Computed values

| Crystal | System | Method | Remark | Trap energy E$_T$ − E$_V$ for the 0/-1 transition, with E$_V$ of 4H-SiC [eV] |
|---|---|---|---|---|
| B on Si's site with added H near the interface of nitrided SiO2 on the polar faces of 4H-SiC | 3.7 Å into the 4H-SiC from interface 1 (4H-SiC Si face (0001), SiO$_2$ nitrided) | HISS | one site in one model; one charge is only metastable; the same calculation in HSE06 missed its lab check | 4.08 |